{"compound": "(001)-oriented B20 MnSi surface", "space_group": "P213", "system": "6.8 Å thick layer", "method": "PBE", "magnetic moment [μB/atom]": 0.87}